Computed values

gas-phase abstraction Rh(acac)3 + H → Rh(CH3C(O)CHC(CH2)O)(acac)2 + H2, acac: acetylacetonate / PBE0-D3(BJ)//ωB97X-D3(BJ) (remark: the same calculation in ωB97M-V missed its lab check on activation energies) / 298 K activation enthalpy for the doublet channel measured from the separated-reactant asymptote: 14.6 kJ mol⁻¹
the gas-phase reaction Ni(CH2CHCH2)2 → Ni + CH2CHCH2CH2CHCH2 / RPBE//PBE0-D3(BJ) (remark: the same calculation in ωB97M-V missed its lab check on main-group barriers; the saddle lies below the separated products; the products need a change of spin) / single-step activation enthalpy at 298 K: 123.0 kJ mol⁻¹